- orthorhombic BaSr5ZrO8 (No. 71): PBEsol (remark: doubtful) hole effective mass mh* harmonically averaged over directions 1.003 m0
- SrCuSeF (P4/nmm), on the lattice of SrCuSF: HSE06 (remark: doubtful) hole effective mass mh* harmonically averaged over directions 0.631 m0
- BiCrCl6 (C2): MGGAC hole effective mass mh* harmonically averaged over directions 2.801 m0, maximum atom-resolved spin moment 2.922 μ_B
- hexagonal sodium metaaluminate (No. 194): MS-PBEl (remark: doubtful) hole effective mass mh* harmonically averaged over directions 2.315 m0